When a Ga atom (neighbours O at 1.82, 1.84, 1.87 and 1.87 Å; nearest metal Ga at 3.09 Å; 4.13 Å from the defect) at an O vacancy holding one H (charge 0; as H on metal; the missing O was bonded to 3 Ga; nearest metals Ga at 1.7 Å, Ga at 2.5 Å, Ga at 2.7 Å, Ga at 3.2 Å and Ga at 3.7 Å) in amorphous Ga2O3 (a-Ga2O3) is calculated with HSE06 on r2SCAN geometries (remark: a learned potential made the glass; this form is never the stable one in HSE06), the spin-up minus spin-down s-electron count in the atomic PAW sphere is 0.004 electrons, the p-projected spin density integrated over the atomic PAW sphere is 0.003 electrons and the d component of the site-projected spin magnetisation (PAW sphere) is 0.001 electrons.

When the reaction Cu(hfac)(vtms)(g) + 4 O2(g) + 5/3 NH3(g) → Cu(s) + vtms(g) + 5 CO2(g) + 5/6 N2(g) + 6 HF(g) (hfac: hexafluoroacetylacetonate, vtms: vinyltrimethylsilane, SiC5H12) is calculated with ωB97M(2) with measured sublimation enthalpies (remark: the same calculation in ωB97M-V missed its lab check), the 298 K reaction enthalpy is -19.15 eV.

When the protonolysis reaction Ta(OH)3Br2(g) + H2O(g) → Ta(OH)4Br(g) + HBr(g) is calculated with PBE0-D3(BJ)//ωB97X-D3(BJ) (remark: the same calculation in ωB97M-V missed its lab check on activation energies), the singlet TS enthalpy at 298 K with respect to the isolated reactants (step 1 of 2) is -15.4 kJ/mol.

We ran harmonic transition-state theory on optB88-vdW//rev-vdW-DF2 on the reaction Hf(HN(CH3)2)(N(CH3)2)3N* → Hf(N(CH3)2)3N* + HN(CH3)2* on Hf/N-terminated HfN(100) (remark: the same calculation in rev-vdW-DF2 missed its lab check on barriers; only an estimate, as no saddle converged) and found that its log10(kf/s⁻¹) at 200 °C is 5.4, its log10(kf/s⁻¹) at 300 °C is 7.1, its log10(kf/s⁻¹) at 400 °C is 8.3 and its log10 of the reverse rate constant in s⁻¹ at 300 °C, per site at unit coverages is 2.6.

We ran r²SCAN on a missing hafnium atom neighboring hafnium-site niobium (VHf–NbHf) in monoclinic hafnium(IV) oxide (charge state -3) (remark: such values missed their lab check) and found that its initial-state O 1s core-level binding energy shift relative to the pristine crystal for an atom 1.3 Å from the defect center is -0.39 eV, its initial-state O 1s core-level binding energy shift relative to the pristine crystal for an atom 1.4 Å from the defect center is -0.12 eV, its oxygen 1s initial-state core-level shift (CLS) in binding energy with respect to the pristine crystal, for the one atom with the lower value among 2 inequivalent types 2.5 Å from the center of the defect is -1.49 eV, its initial-state O 1s core-level binding energy shift relative to the pristine crystal for an atom 2.5 Å from the defect center (higher value of 2 inequivalent site types at that distance) is -0.03 eV, its initial-state O 1s core-level binding energy shift relative to the pristine crystal for an atom 2.7 Å from the defect center is -0.51 eV and its initial-state O 1s core-level binding energy shift relative to the pristine crystal for an atom 2.8 Å from the defect center is -1.12 eV.

We ran r²SCAN on an In atom (neighbours O at 2.05, 2.13, 2.14, 2.17 and 2.26 Å; nearest metal Zn at 3.18 Å; 2.47 Å from the defect) at interstitial H (charge +1; as a hydroxyl; nearest metals In at 2.5 Å, In at 2.5 Å, In at 2.6 Å, In at 2.7 Å and In at 3.5 Å) in a-InZnO (In:Zn = 1:2) (remark: such values missed their lab check, which had only other elements; a learned potential made the glass; includes a lasting rearrangement of the glass) and found that its ¹¹⁵In quadrupolar coupling constant C_Q is 122 MHz and its asymmetry parameter η of the electric field gradient tensor is 0.76.

When La3Rh4Ge4 (Immm) (crystal structure from r²SCAN, cell edges a, b, c in order of increasing length) is calculated with LAK, the ballistic conductance per unit area across the (111) plane is 0.360 ×10¹⁵ S/m².

We ran HSE on oxygen vacancy with incorporated sulfur near the interface between amorphous HfO2 and the amorphous InGaZn4O7 beneath it (0.2 Å from interface 1 on the amorphous HfO2 side) (remark: one site in one model; the defect moves or rebonds away from this site; its depth differs with its charge; this method missed its lab check) and found that its isotropic part of the 33S hyperfine tensor at the atom with the largest spin, charge state +5 is 19.2 MHz.